DFT results

compound & symmetry & system & theory & remark & E_f [eV atom⁻¹] & experiment \\
\hline
Hf2TiVN4 & P2/m & - & PBEsol & doubtful: it includes the strain energy of another functional's geometry & -1.72 & - \\
phenacite-type germanium nitride & - & P63 before optimization & PBE & doubtful & -0.04 & Ge3N4 (phase not stated): formation enthalpy -0.0935 eV/atom (298 K) \\